DFT results

| Crystal | Space group | System | Theory | Scalar surface stress ½ Tr f (positive if tensile) [N/m] |
|---|---|---|---|---|
| tetragonal AuBe$_{12}$ | I4/mmm, #139 | (110) face, terminated by half a plane of Be over 2 Be and 2 Be | r2SCAN meta-GGA | 2.6 |
| orthorhombic Sr$_{2}$IrSi$_{3}$ | Fmmm, #69 | (111) face, terminated by 2 Si over 2 Sr | r2SCAN meta-GGA | 0.3 |
| MnFeB2 | P21/m | (012) surface, ending in 2 B over MnFe | r2SCAN meta-GGA | 4.5 |
| monoclinic BaPt$_{4}$As$_{6}$ | C2/c, #15 | (110) face, terminated by half a plane of Pt over Pt | r2SCAN meta-GGA | 1.0 |
| orthorhombic ordered TiGe$_{0.5}$Si$_{1.5}$ | Pmmn, #59 | (100) face, terminated by Ti$_{2}$GeSi$_{3}$ over Ti$_{2}$GeSi$_{3}$ | r2SCAN meta-GGA | 2.1 |
| tetragonal GdMoO$_{4}$ | I4$_{1}$/amd, #141 | (101) face, terminated by Gd over 2 O | r²SCAN+U | -0.6 |
| SrAuAl4Ge2 | R-3m | (0001) surface, ending in half a plane of Sr over Ge | r2SCAN meta-GGA | 0.5 |
| triclinic Ca$_{8}$In$_{3}$ | P$\bar{1}$, #2 | (100) face, terminated by Ca over Ca and Ca$_{2}$In$_{2}$ | r2SCAN meta-GGA | 0.3 |
| hexagonal UPdSn | P6$_{3}$/mmc, #194 | (11$\bar{2}$0) face, terminated by UPdSn over UPdSn | r2SCAN meta-GGA | 2.1 |
| orthorhombic ScTeSe | Cmcm, #63 | (001) face, terminated by ScTeSe over ScTeSe | r²SCAN+rVV10 | 0.5 |
| CsFe2Se3 | Cmcm | (110) surface, ending in Se over Cs | r²SCAN+rVV10 | 0.1 |
| tetragonal Ti$_{4}$NiPd | P4/mmm, #123 | (100) face, terminated by half a plane of Ti$_{2}$Pd over Ti$_{2}$Ni | r2SCAN meta-GGA | 2.5 |